* PSb2Sr3 (space group #189), strained +1.2% in shear between [1-100] and [11-20]: DFT-r2SCAN E_strain 0.301 meV per atom, τ 0.234 GPa